DFT results

When a free-standing (110) film of 2 cation layers cut from tetragonal (P42/nmc) ZrO2 (indexed on a 3.6 × 3.6 × 5.2 Å cell, in-plane lattice relaxed, with areas as cut, bare, held to its symmetry) is calculated with r²SCAN+rVV10 (remark: not checked against measurements; the film left that phase as it relaxed, and what it became depends on the search), the average bond distance in metal layer 1 counting inward from the surface (mean of top and bottom) is 2.179 angstrom.
When a free-standing (101) film of 5 cation layers cut from tetragonal (P42/nmc) HfO2 (indexed on a 3.6 × 3.6 × 5.2 Å cell, with 2 × (O replaced by NH) on each face per 45 Å² cell) is calculated with r²SCAN+rVV10 (remark: not checked against measurements; it may have no barrier to the lower form; only metastable), the average bond distance in metal layer 1 counting inward from the surface (mean of top and bottom) is 2.178 angstrom, the average bond distance in metal layer 2 counting inward from the surface (mean of top and bottom) is 2.150 angstrom and the average bond distance in metal layer 3 counting inward from the surface (mean of top and bottom) is 2.150 angstrom.
We ran r²SCAN+rVV10 on a free-standing (101) film of 5 cation layers cut from tetragonal (P42/nmc) Hf0.5Zr0.5O2 (indexed on a 3.6 × 3.6 × 5.2 Å cell, Hf and Zr in alternate planes, 1×2 cell, bare) (remark: not checked against measurements) and found that its average bond length in cation layer 1 from the surface with the higher vacuum level is 2.135 angstrom, its average bond length in cation layer 2 from the surface with the higher vacuum level is 2.152 angstrom, its average bond length in cation layer 3 from the surface with the higher vacuum level is 2.150 angstrom, its average bond length in cation layer 4 from the surface with the higher vacuum level is 2.145 angstrom and its average bond length in cation layer 5 from the surface with the higher vacuum level is 2.129 angstrom.